compound	symmetry	functional	remark	result
trigonal NiMnS₂O₈	P3̄m1	DFT (PBEsol)	doubtful	hole effective mass (harmonic mean over directions) 3.507 mₑ
Y3Sc2InN6	Cmmm	DFT-LDA	-	hole effective mass (harmonic mean over directions) 0.399 mₑ
triclinic Os₄Sb₄Te₃S	P1	r2SCAN meta-GGA	-	hole effective mass (harmonic mean over directions) 0.661 mₑ; enthalpy of mixing ΔH_mix from the P21/c end members OsSbTe and OsSbS 44.19 meV per atom
hexagonal Na₃Sr₃Sb₂Bi	P6̄2m	DFT (PBEsol)	-	hole effective mass (harmonic mean over directions) 0.213 mₑ; G_VRH 22.36 GPa; isotropic Young's modulus in the Voigt–Reuss–Hill (VRH) scheme 53.84 GPa; second-order elastic constant C11 54.58 GPa; second-order elastic constant C12 13.69 GPa
Hf2Ti4SiGeO16	Immm	LDA+U	-	hole effective mass (harmonic mean over directions) 1.931 mₑ
rhombohedral ZnSr₃Hg₄O₈	R3̄m	DFT (PBEsol)	doubtful	hole effective mass (harmonic mean over directions) 2.188 mₑ
NaTaN2	I-42d	vdW-DF3-opt1	doubtful	hole effective mass (harmonic mean over directions) 1.370 mₑ
MgBiO3	R-3	MS0	-	hole effective mass (harmonic mean over directions) 1.577 mₑ